cubic Cu [No. 225], W-Cl complex formed by replacing two Cu atoms with one W and one Cl, supercell of 108 sites, relaxed pair distance 4.92 Å, unrelaxed 5.05 Å, 1 shared host neighbour; r2SCAN; shortest Cl-Cu interatomic distance 2.41 Å; off-center displacement of Cl 0.15 Å